DFT results

Q: What does LAK on r²SCAN geometries give for an O atom (of a hydroxyl; neighbours In at 2.12 Å (which has 4 O), In at 2.41 Å (6 O), In at 2.58 Å (5 O); H at 1.006 Å; 1.01 Å from the defect) at an O vacancy holding two H (charge +2; as one H on metal and a hydroxyl; the missing O was bonded to 2 Ga and 1 Zn; nearest metals Ga at 1.9 Å, Ga at 1.9 Å, Zn at 2.6 Å, In at 3.6 Å and Ga at 3.8 Å) in amorphous InGaZnO4 of low density (5.24 g/cm³) (remark: such values missed their lab check; a learned potential made the glass)?
A: The quadrupole coupling C_Q of ¹⁷O is -3.96 MHz and the field-gradient asymmetry η is 0.63.